Computed values

Calculations on La4Si2O7Se3 (I41/amd) with HSE06 yield a calculated direct gap Eg^dir of 3.39 eV, a ρ of 5.75 g/cm^3 and an E_hull (compound itself excluded from the hull) of 0 meV atom⁻¹. As measured, La4Si2O7Se3 (I41/amd) has a density of 5.753 g/cm³ (tetragonal, calculated from X-ray cell).
Calculations on Fe3Co4Si (P4/mmm) (double counting: fixed, bands: pbesol, kelvin: 600) with PBEsol+DMFT at 600 K with a fixed double counting, paramagnetic yield an Eg (DMFT, paramagnetic) of 0.0 eV, a maximum single-axis long-lived local moment of the paramagnetic phase from DMFT of 2.52 Bohr magnetons and a largest equal-time local moment ⟨m_z²⟩^(1/2) from dynamical mean-field theory (DMFT) of 2.75 Bohr magnetons.
With r²SCAN, we obtain for Ta2Cr2C3 (C2/m) a maximum local moment m_max of 1.32 Bohr magnetons, a magnetization of 0.00 T, a magnitude of the spin polarization at the Fermi level of 0.00 % and a magnetic energy difference ΔE = E_other − EFM (lowest-energy other order) of -55 meV per magnetic atom.
With r²SCAN, we obtain for Ba3Nb4O12 (Im-3m) a formation energy from the elements of -3.11 eV/atom.
Calculations on antiperovskite Ti3InN with the RPA on formation and cohesion (on r²SCAN's orbitals) (remark: from hcp Ti and fcc In) yield a RPA formation energy of -0.861 eV/atom.
With r²SCAN, we obtain for the D019 Mn3Ge(30-31) surface a specific surface energy of 1.31 J/m².
Calculations on LiTlS (P4/nmm) with r²SCAN yield a formation energy from the elements of -0.94 eV/atom.
With r²SCAN+rVV10, we obtain for cadmium diarsenide (I4122) a volume per atom of 24.9 Å³/atom.
Calculations on filled skutterudite CeFe4P12 with r²SCAN yield a ρ of 5.22 g/cm^3, an E_hull (compound itself excluded from the hull) of -41 meV atom⁻¹ and a cohesive energy Ec of 4.32 eV/atom.
With isotropic Eliashberg theory in r²SCAN, we obtain for ErCoIn5 (P4/mmm) a Tc (iso. Eliashberg, r2SCAN) of 0.0 K.
Calculations on Sc2Pd5Al (Pbam) with r²SCAN yield a volume per atom of 15.8 Å³/atom.
With r²SCAN, we obtain for the Sc4PdZn3(211) surface (Im-3m) a specific surface energy of 1.54 J/m².